DFT results

| crystal | space group | case | method | remark | result | expt. |
|---|---|---|---|---|---|---|
| TaHf₂VO₈ | Cmm2 | - | SevenNet-0 (machine-learned potential) | without LO-TO splitting | highest optical phonon frequency at Γ 746 cm^-1 | - |
| iron | Fm3̄m | - | PET-OMat-S (machine-learned potential) | - | Hill shear modulus 99.62 GPa; Young's modulus (Voigt–Reuss–Hill average) 228.1 GPa; elastic constant C11 166.8 GPa; elastic constant C12 77.25 GPa; elastic constant C44 168.7 GPa; Voigt-Reuss-Hill Poisson ratio ν_VRH 0.145 | Fe (Im-3m): shear modulus = 80.26 GPa (298 K, 99.9% Fe); Fe (α): Poisson's ratio = 0.29 (298 K, isotropic solid); Fe (α, Im-3m): Young's modulus = 210 GPa (293 K) |
| InC | Fm-3m | on the lattice of InN | PET-OMAD-S (machine-learned potential) | - | longitudinal sound velocity vl (polycrystalline) 6.304 km s⁻¹; isotropic aggregate VS 3.502 km s⁻¹; elastic Debye temperature θD 499.3 K | - |
| Bi2CrFeO6 | R3 | - | vdW-DF-cx | not the ground state | largest single-site spin moment (m_max) 3.820 μ_B | - |